With r²SCAN, we obtain for a (111)-oriented surface of Pt-Cu compound PtCu₃ (Pm3̄m) (10.6 Å thick) a mean distance to the closest neighbouring atom of 2.583 Å, a slab thickness d between the centres of the outermost atoms of 8.481 Å and a shortest nearest-neighbor distance of 2.562 Å.
Calculations on a (100)-oriented surface of Ag-Cu compound Ag₇Cu (Cmmm) (15.5 Å thick) with r²SCAN yield a mean distance to the closest neighbouring atom of 2.743 Å, a slab thickness d between the centres of the outermost atoms of 15.05 Å and a shortest nearest-neighbor distance of 2.658 Å.
Calculations on the (11-20) surface of Ti3AgS6 (R-3) (11.7 Å film) with r²SCAN yield a mean distance to the closest neighbouring atom of 2.383 Å, a slab thickness d between the centres of the outermost atoms of 11.22 Å and a shortest nearest-neighbor distance of 2.280 Å.
Calculations on a (100)-oriented surface of Nb-Fe compound Nb₂Fe (I4/mcm) (6.0 Å thick) with r²SCAN yield a mean distance to the closest neighbouring atom of 2.518 Å, a slab thickness d between the centres of the outermost atoms of 4.300 Å and a shortest nearest-neighbor distance of 2.513 Å.
With r²SCAN, we obtain for the (110) surface of Ta4Ru5Zn (P4/mmm) (4.5 Å film) a mean distance to the closest neighbouring atom of 2.515 Å, a slab thickness d between the centres of the outermost atoms of 2.510 Å and a shortest nearest-neighbor distance of 2.450 Å.
Calculations on a (001)-oriented surface of titanium vanadium carbide Ti₂VC₂ (C2/m) (5.5 Å thick) with r²SCAN yield a mean distance to the closest neighbouring atom of 1.956 Å, a slab thickness d between the centres of the outermost atoms of 4.238 Å and a shortest nearest-neighbor distance of 1.814 Å.
Calculations on a freestanding sheet of hafnium zirconium selenide HfZr₃Se₈ (R3̄m) (2-layer stack) with HSE06+D3 yield a mean distance to the closest neighbouring atom of 2.671 Å, a thickness between the outermost atoms of 9.613 Å and an average spacing between adjacent layers of 6.479 Å.
With r²SCAN, we obtain for the (110) surface of PdAsO4 (I41md) (4.6 Å film) a mean distance to the closest neighbouring atom of 1.794 Å, a slab thickness d between the centres of the outermost atoms of 4.128 Å and a shortest nearest-neighbor distance of 1.717 Å.
Calculations on a (110)-oriented surface of Rh-Al compound Rh₄Al (I4/m) (8.4 Å thick) with r²SCAN yield a mean distance to the closest neighbouring atom of 2.521 Å, a slab thickness d between the centres of the outermost atoms of 7.140 Å and a shortest nearest-neighbor distance of 2.474 Å.
With r²SCAN, we obtain for the tetraberyllium boride(100) surface (P4/nmm) (10.0 Å thick) a mean distance to the closest neighbouring atom of 1.953 Å, a slab thickness d between the centres of the outermost atoms of 8.725 Å and a shortest nearest-neighbor distance of 1.887 Å.
With r²SCAN, we obtain for the (11-20) surface of MgPt2Ga (P63/mmc) (10.6 Å film) a mean distance to the closest neighbouring atom of 2.591 Å, a slab thickness d between the centres of the outermost atoms of 8.377 Å and a shortest nearest-neighbor distance of 2.519 Å.
Calculations on the (010) surface of Cu2ZnSiSSe3 (Cm) (15.4 Å film) with HSE06 yield a mean distance to the closest neighbouring atom of 2.265 Å, a slab thickness d between the centres of the outermost atoms of 15.72 Å and a shortest nearest-neighbor distance of 2.154 Å.
Calculations on a (100)-oriented surface of strontium gallium aluminum selenide SrGaAlSe₄ (P4/nbm) (15.3 Å thick) with HSE06 yield a mean distance to the closest neighbouring atom of 2.517 Å, a slab thickness d between the centres of the outermost atoms of 14.40 Å and a shortest nearest-neighbor distance of 2.384 Å.
Calculations on a (110)-oriented surface of Pt-Au-Ag-Zn compound PtAuAgZn (P4mm) (8.1 Å thick) with r²SCAN yield a mean distance to the closest neighbouring atom of 2.646 Å, a slab thickness d between the centres of the outermost atoms of 6.580 Å and a shortest nearest-neighbor distance of 2.520 Å.
Calculations on a (001)-oriented surface of In-Sn compound In₈Sn (I4/mmm) (10.0 Å thick) with r²SCAN yield a mean distance to the closest neighbouring atom of 3.216 Å, a slab thickness d between the centres of the outermost atoms of 7.486 Å and a shortest nearest-neighbor distance of 3.192 Å.
With r²SCAN, we obtain for the HfZrSbAs(112̄0) surface (P3̄m1) (9.7 Å thick) a mean distance to the closest neighbouring atom of 2.659 Å, a slab thickness d between the centres of the outermost atoms of 8.338 Å and a shortest nearest-neighbor distance of 2.544 Å.